Formula & Space group & Functional & Result \\
\hline
orthorhombic RhSc$_{3}$ & Pnma, #62 & DFT (r2SCAN) & V/N 21.3 Å³/atom \\
monoclinic SnGe$_{5}$Te$_{6}$ & Pm, #6 & DFT (r2SCAN) & calculated widest gap in the density of states around E$_{F}$ 0.550 eV; calculated HOMO-LUMO gap 0.550 eV \\